DFT results

r2SCAN gives a Zn atom (bonded to 3 O; 3.69 Å from the defect) at interstitial H (charge -1; as a hydroxyl; nearest metals Ga at 2.3 Å, Zn at 2.4 Å, In at 2.6 Å, Zn at 2.9 Å and In at 3.0 Å) in reduced-density amorphous InGaZnO4 (ρ = 4.75 g cm⁻³) (remark: not checked against measurements; a learned potential made the glass; metals trap two of the electrons, and in HSE06 such forms are almost never as stable as charge +1; without the cell's charged background, about 0.2 eV higher per unit of positive charge; with the core hole its sign may differ) an initial-state chemical shift of the Zn 1s binding energy from its mean in the defect-free film of 0.52 eV and a defect-induced initial-state shift in the Zn 1s binding energy of the same atom of -0.04 eV.
r2SCAN+rVV10 gives a surface C atom (bonded to 3 H, and to C of the adsorbate; 1.3 Å above the adsorbate-free surface's top heavy atom) beside reacted 3-hexyne (turned into C7H13 (with CH3 from the slab, on Si)) on SiO2 (amorphous, Si-CH3 coverage 4.1 nm⁻²) (coverage 0.69 per nm²) (remark: one small patch, and a learned potential made the glass; other products may be lower) a length of the C–H bond of 1.09 angstrom and a C–C bond length to the adsorbate of 1.50 angstrom.